Relaxed structures from a DFT study of Te on As's site next to a vacancy of Ga in GaAs (F-43m)

They can include metastable forms, forms that only their symmetry keeps from distorting, and reference structures, such as a clean host or a free molecule. Many lattices were held, and may come from another functional. Learned potentials proposed many of the starting structures, and made any amorphous part.

A supercell with the defect (107 As, 107 Ga and 1 Te atoms, net moment 2 μB), relaxed in HSE06:
215
Lattice="0 0 -17.0037 17.0042 0 0 0 -17.0043 0" pbc="T T T"
Ga 2.79 -14.235 -16.983
Ga 8.499 -14.173 -17
Ga 14.115 -14.115 -16.969
Ga 11.328 -11.328 -17.001
Ga 2.834 -8.502 -17.001
Ga 14.173 -8.499 -17
Ga 0.008 -5.659 -16.996
Ga 5.664 -5.664 -16.999
Ga 8.502 -2.834 -17.001
Ga 14.235 -2.791 -16.983
Ga 5.659 -0.008 -16.996
As 1.344 -15.716 -15.66
As 15.717 -1.345 -15.66
As 7.083 -15.59 -15.586
As 12.755 -15.596 -15.574
As 4.231 -12.776 -15.59
As 9.92 -12.756 -15.586
As 15.596 -12.754 -15.574
As 1.417 -9.922 -15.587
As 7.08 -9.926 -15.587
As 12.756 -9.92 -15.586
As 4.252 -7.087 -15.584
As 9.927 -7.08 -15.587
As 15.59 -7.083 -15.586
As 1.426 -4.25 -15.578
As 7.087 -4.252 -15.584
As 12.776 -4.23 -15.59
As 4.25 -1.426 -15.578
As 9.922 -1.417 -15.587
Ga 2.812 -16.994 -14.193
Ga 0.021 -14.235 -14.214
Ga 5.662 -14.177 -14.171
Ga 11.335 -14.174 -14.164
Ga 2.831 -11.346 -14.173
Ga 8.502 -11.339 -14.17
Ga 14.174 -11.335 -14.164
Ga 0.003 -8.502 -14.17
Ga 5.668 -8.505 -14.17
Ga 11.339 -8.502 -14.17
Ga 2.835 -5.668 -14.169
Ga 8.505 -5.668 -14.17
Ga 14.177 -5.662 -14.17
Ga 5.668 -2.835 -14.169
Ga 11.347 -2.831 -14.173
Ga 16.995 -2.812 -14.192
Ga 8.502 -0.003 -14.17
Ga 14.236 -0.021 -14.214
As 4.247 -15.594 -12.757
As 9.918 -15.59 -12.751
As 15.592 -15.591 -12.756
As 1.414 -12.776 -12.774
As 7.082 -12.756 -12.755
As 12.755 -12.755 -12.753
As 4.249 -9.925 -12.755
As 9.919 -9.919 -12.754
As 15.59 -9.918 -12.751
As 1.42 -7.087 -12.752
As 7.086 -7.086 -12.753
As 12.756 -7.082 -12.755
As 4.254 -4.254 -12.75
As 9.925 -4.249 -12.755
As 15.594 -4.247 -12.757
As 1.426 -1.426 -12.754
As 7.087 -1.419 -12.752
As 12.777 -1.414 -12.774
Ga 2.833 -14.177 -11.343
Ga 8.5 -14.172 -11.336
Ga 14.175 -14.175 -11.34
Ga 0 -11.35 -11.347
Ga 5.667 -11.339 -11.337
Ga 11.337 -11.337 -11.338
Ga 2.834 -8.505 -11.336
Ga 8.503 -8.502 -11.337
Ga 14.172 -8.5 -11.336
Ga 0.005 -5.664 -11.34
Ga 5.669 -5.669 -11.335
Ga 11.339 -5.667 -11.337
Ga 2.835 -2.835 -11.336
Ga 8.505 -2.834 -11.336
Ga 14.177 -2.833 -11.342
Ga 0.008 -0.008 -11.345
Ga 5.664 -0.004 -11.34
Ga 11.351 0.001 -11.347
As 1.418 -15.59 -9.921
As 7.081 -15.59 -9.923
As 12.756 -15.588 -9.92
As 4.249 -12.756 -9.923
As 9.918 -12.753 -9.921
As 15.588 -12.756 -9.921
As 1.417 -9.927 -9.924
As 7.084 -9.92 -9.92
As 12.753 -9.918 -9.921
As 4.251 -7.086 -9.918
As 9.92 -7.084 -9.92
As 15.59 -7.081 -9.922
As 1.42 -4.252 -9.917
As 7.086 -4.251 -9.918
As 12.756 -4.249 -9.922
As 4.252 -1.42 -9.917
As 9.927 -1.417 -9.924
As 15.59 -1.418 -9.921
Ga 0.004 -14.173 -8.505
Ga 5.668 -14.172 -8.504
Ga 11.335 -14.171 -8.506
Ga 2.834 -11.339 -8.502
Ga 8.501 -11.336 -8.503
Ga 14.171 -11.335 -8.507
Ga 0 -8.499 -8.505
Ga 5.667 -8.502 -8.502
Ga 11.336 -8.501 -8.503
Ga 2.834 -5.668 -8.499
Ga 8.503 -5.667 -8.502
Ga 14.172 -5.668 -8.504
Ga 0.003 -2.834 -8.503
Ga 5.668 -2.834 -8.499
Ga 11.339 -2.833 -8.502
Ga 2.834 -0.003 -8.503
Ga 8.499 0 -8.505
Ga 14.173 -0.004 -8.505
As 4.253 -15.59 -7.086
As 9.915 -15.586 -7.089
As 15.589 -15.589 -7.088
As 1.418 -12.756 -7.084
As 7.083 -12.753 -7.086
As 12.75 -12.75 -7.092
As 4.25 -9.919 -7.085
As 9.918 -9.918 -7.086
As 15.586 -9.915 -7.09
As 1.417 -7.08 -7.077
As 7.084 -7.084 -7.084
As 12.753 -7.083 -7.087
As 15.59 -4.253 -7.086
As 4.249 -4.249 -7.079
As 9.919 -4.25 -7.085
As 1.417 -1.417 -7.082
As 7.08 -1.417 -7.078
As 12.756 -1.418 -7.084
Ga 2.84 -14.174 -5.669
Ga 8.497 -14.172 -5.669
Ga 14.17 -14.17 -5.682
Ga 0.004 -11.328 -5.676
Ga 5.666 -11.337 -5.668
Ga 11.335 -11.335 -5.669
Ga 2.834 -8.502 -5.665
Ga 8.501 -8.501 -5.668
Ga 14.171 -8.498 -5.669
Ga -0.001 -5.657 -5.654
Ga 5.667 -5.667 -5.665
Ga 11.337 -5.666 -5.668
Ga 2.831 -2.831 -5.657
Ga 8.502 -2.834 -5.665
Ga 14.174 -2.84 -5.669
Ga -0.001 0.002 -5.665
Ga 5.657 0.001 -5.653
Ga 11.328 -0.003 -5.676
As 12.736 -15.573 -4.268
As 9.912 -12.75 -4.254
As 15.573 -12.736 -4.268
As 7.083 -9.918 -4.251
As 12.75 -9.912 -4.254
As 9.918 -7.083 -4.251
As 1.43 -15.597 -4.25
As 7.084 -15.588 -4.248
As 4.252 -12.755 -4.249
As 1.418 -9.92 -4.248
As 4.249 -7.082 -4.248
As 15.588 -7.084 -4.248
As 12.755 -4.252 -4.249
As 1.414 -4.23 -4.228
As 7.082 -4.249 -4.248
As 4.23 -1.414 -4.227
As 9.92 -1.418 -4.248
As 15.597 -1.43 -4.25
Ga 0.035 -14.114 -2.89
Ga 14.115 -0.035 -2.89
Ga 5.664 -14.174 -2.83
Ga 11.323 -14.17 -2.834
Ga 2.84 -11.335 -2.83
Ga 8.497 -11.335 -2.833
Ga 14.17 -11.323 -2.834
Ga 0.004 -8.499 -2.831
Ga 5.668 -8.5 -2.832
Ga 11.335 -8.498 -2.833
Ga 2.833 -5.662 -2.828
Ga 8.5 -5.668 -2.832
Ga 14.174 -5.664 -2.83
Ga 0.021 -2.79 -2.769
Ga 5.662 -2.833 -2.828
Ga 11.335 -2.84 -2.83
Ga 2.79 -0.021 -2.769
Ga 8.499 -0.004 -2.831
As 4.249 -15.591 -1.413
As 9.916 -15.589 -1.416
As 1.43 -12.754 -1.408
As 7.084 -12.756 -1.416
As 12.736 -12.736 -1.432
As 4.253 -9.918 -1.414
As 9.914 -9.915 -1.418
As 15.589 -9.916 -1.416
As 1.418 -7.083 -1.414
As 7.081 -7.081 -1.415
As 12.756 -7.084 -1.416
As 9.918 -4.253 -1.414
As 4.247 -4.247 -1.41
As 15.591 -4.249 -1.413
As 7.083 -1.418 -1.414
As 12.754 -1.43 -1.408
Te 15.746 -15.745 -1.259
As 1.343 -1.344 -1.286
Ga 5.657 -11.35 -0.001
Ga -0.001 -11.339 -0.002
Ga 8.499 -8.499 0
Ga 11.35 -5.657 -0.001
Ga 2.812 -2.812 -0.01
Ga 11.339 0.002 -0.002

A supercell with the defect (107 As, 107 Ga and 1 Te atoms), relaxed in HSE06:
215
Lattice="0 0 -17.0037 17.0042 0 0 0 -17.0043 0" pbc="T T T"
Ga 8.498 -14.173 -17.001
Ga 14.106 -14.109 -16.971
Ga 11.324 -11.323 -16.998
Ga 14.175 -8.495 -17
Ga 0.009 -5.651 -16.994
Ga 5.663 -5.663 -17.002
Ga 5.658 -0.008 -16.996
As 1.376 -15.657 -15.616
As 7.08 -15.59 -15.587
As 12.742 -15.585 -15.571
As 4.222 -12.784 -15.595
As 9.916 -12.754 -15.586
As 15.583 -12.745 -15.573
As 1.416 -9.921 -15.588
As 7.075 -9.928 -15.59
As 12.754 -9.915 -15.587
As 4.25 -7.085 -15.586
As 9.929 -7.075 -15.59
As 15.591 -7.077 -15.587
As 7.087 -4.251 -15.586
As 1.44 -4.237 -15.597
As 12.784 -4.221 -15.593
As 4.248 -1.44 -15.597
As 9.921 -1.417 -15.587
As 15.662 -1.366 -15.616
Ga 14.209 -16.995 -14.189
Ga 5.654 -14.182 -14.173
Ga 11.324 -14.169 -14.158
Ga 16.988 -14.215 -14.192
Ga 2.822 -11.355 -14.178
Ga 8.496 -11.337 -14.172
Ga 14.167 -11.327 -14.16
Ga 0.001 -8.499 -14.173
Ga 5.663 -8.506 -14.174
Ga 11.338 -8.496 -14.171
Ga 2.831 -5.661 -14.177
Ga 8.505 -5.667 -14.173
Ga 14.18 -5.655 -14.172
Ga 0.018 -2.817 -14.192
Ga 5.665 -2.834 -14.174
Ga 11.349 -2.828 -14.175
Ga 2.821 -0.024 -14.195
Ga 8.498 -0.002 -14.173
As 4.239 -15.603 -12.763
As 1.402 -12.774 -12.768
As 7.074 -12.757 -12.76
As 4.245 -9.932 -12.763
As 9.918 -9.918 -12.755
As 15.587 -9.914 -12.752
As 1.419 -7.084 -12.757
As 7.085 -7.087 -12.757
As 12.756 -7.074 -12.756
As 4.253 -4.253 -12.754
As 9.929 -4.25 -12.758
As 15.597 -4.237 -12.761
As 7.085 -1.42 -12.756
As 12.772 -1.414 -12.764
As 9.909 -15.591 -12.748
As 15.58 -15.584 -12.731
As 12.75 -12.752 -12.75
As 1.425 -1.425 -12.742
Ga 11.344 -16.999 -11.341
Ga 2.829 -14.179 -11.348
Ga 8.492 -14.17 -11.337
Ga 14.159 -14.165 -11.321
Ga 5.663 -11.339 -11.341
Ga 11.333 -11.334 -11.336
Ga 16.994 -11.345 -11.342
Ga 2.833 -8.508 -11.346
Ga 8.502 -8.501 -11.339
Ga 14.17 -8.494 -11.337
Ga 0.007 -5.661 -11.344
Ga 5.667 -5.67 -11.34
Ga 11.341 -5.663 -11.334
Ga 2.84 -2.841 -11.331
Ga 8.507 -2.835 -11.342
Ga 14.175 -2.836 -11.336
Ga 0.006 -0.006 -11.333
Ga 5.663 -0.009 -11.342
As 1.418 -15.587 -9.918
As 7.076 -15.589 -9.925
As 12.748 -15.588 -9.907
As 4.246 -12.757 -9.929
As 9.913 -12.752 -9.922
As 15.585 -12.751 -9.913
As 1.416 -9.926 -9.928
As 7.083 -9.921 -9.925
As 12.752 -9.914 -9.921
As 4.251 -7.092 -9.925
As 9.921 -7.084 -9.921
As 15.59 -7.076 -9.926
As 1.418 -4.253 -9.917
As 7.089 -4.254 -9.924
As 12.756 -4.25 -9.91
As 4.252 -1.419 -9.917
As 9.926 -1.418 -9.925
As 15.587 -1.419 -9.917
Ga 0.002 -14.171 -8.501
Ga 5.663 -14.171 -8.506
Ga 11.326 -14.167 -8.5
Ga 2.832 -11.34 -8.505
Ga 8.499 -11.334 -8.503
Ga 14.17 -11.326 -8.501
Ga 0 -8.497 -8.506
Ga 5.669 -8.504 -8.504
Ga 11.336 -8.501 -8.501
Ga 2.834 -5.676 -8.505
Ga 8.503 -5.669 -8.502
Ga 14.176 -5.669 -8.498
Ga 0.003 -2.834 -8.499
Ga 5.674 -2.835 -8.505
Ga 11.338 -2.83 -8.497
Ga 2.833 -0.003 -8.5
Ga 8.498 0.001 -8.505
Ga 14.172 -0.003 -8.499
As 4.252 -15.59 -7.086
As 9.913 -15.585 -7.084
As 15.588 -15.587 -7.086
As 1.418 -12.756 -7.083
As 7.082 -12.753 -7.088
As 12.747 -12.744 -7.092
As 4.251 -9.922 -7.088
As 9.92 -9.92 -7.084
As 15.585 -9.909 -7.083
As 1.417 -7.081 -7.078
As 7.084 -7.085 -7.085
As 12.754 -7.083 -7.084
As 4.254 -4.256 -7.096
As 9.922 -4.252 -7.085
As 15.591 -4.252 -7.082
As 1.42 -1.42 -7.082
As 7.085 -1.421 -7.08
As 12.758 -1.417 -7.078
Ga 0 -17.003 -5.668
Ga 2.836 -14.179 -5.665
Ga 8.493 -14.172 -5.667
Ga 14.167 -14.166 -5.684
Ga 0.001 -11.33 -5.674
Ga 5.666 -11.338 -5.667
Ga 11.335 -11.333 -5.661
Ga 2.833 -8.506 -5.669
Ga 8.503 -8.502 -5.669
Ga 14.177 -8.488 -5.661
Ga 0.008 -5.652 -5.65
Ga 5.668 -5.668 -5.665
Ga 11.34 -5.665 -5.665
Ga 2.842 -2.843 -5.667
Ga 8.509 -2.834 -5.665
Ga 14.182 -2.834 -5.661
Ga 5.659 -0.005 -5.657
Ga 11.332 0 -5.671
As 12.743 -15.569 -4.263
As 9.907 -12.75 -4.252
As 15.571 -12.742 -4.265
As 7.085 -9.919 -4.252
As 12.753 -9.905 -4.25
As 4.252 -7.094 -4.252
As 9.921 -7.085 -4.251
As 7.096 -4.254 -4.251
As 1.439 -15.615 -4.245
As 7.082 -15.59 -4.248
As 4.25 -12.756 -4.249
As 1.416 -9.92 -4.248
As 15.595 -7.075 -4.241
As 1.422 -4.231 -4.231
As 12.758 -4.248 -4.247
As 4.24 -1.424 -4.24
As 9.924 -1.416 -4.246
As 15.617 -1.434 -4.243
Ga 0.041 -14.128 -2.897
Ga 14.13 -0.038 -2.894
Ga 5.657 -14.183 -2.829
Ga 11.323 -14.166 -2.835
Ga 2.838 -11.334 -2.833
Ga 8.494 -11.335 -2.828
Ga 14.169 -11.322 -2.833
Ga 0.007 -8.495 -2.827
Ga 5.671 -8.504 -2.831
Ga 11.341 -8.49 -2.827
Ga 2.844 -5.661 -2.835
Ga 8.506 -5.671 -2.831
Ga 14.188 -5.647 -2.825
Ga 0.085 -2.763 -2.754
Ga 5.665 -2.845 -2.835
Ga 11.34 -2.836 -2.828
Ga 2.776 -0.082 -2.762
Ga 8.498 -0.005 -2.83
As 4.242 -15.616 -1.429
As 9.918 -15.587 -1.417
As 1.42 -12.752 -1.416
As 7.078 -12.76 -1.416
As 12.73 -12.729 -1.429
As 4.25 -9.919 -1.415
As 9.915 -9.912 -1.417
As 15.589 -9.915 -1.415
As 1.421 -7.075 -1.416
As 7.081 -7.08 -1.415
As 12.766 -7.071 -1.415
As 4.252 -4.25 -1.41
As 9.921 -4.25 -1.414
As 15.618 -4.232 -1.424
As 7.079 -1.421 -1.417
As 12.758 -1.419 -1.409
Te 15.741 -15.738 -1.239
As 1.293 -1.281 -1.226
Ga 2.795 -2.79 -0.069
Ga 11.337 -17.001 0.001
Ga 2.801 -14.231 -0.015
Ga 5.651 -11.355 -0.002
Ga 17.001 -11.337 0.001
Ga 2.831 -8.498 -0.001
Ga 8.498 -8.497 -0.001
Ga 11.357 -5.649 -0.001
Ga 8.5 -2.833 -0.001
Ga 14.236 -2.796 -0.005
